Formula  Symmetry  Theory  ΔH_mix relative to In₂TeS₄ (I4/m) and In₂SeS₄ (I4/m) [meV atom⁻¹]
In6Te2SeS12  I4/m  HSE  3.267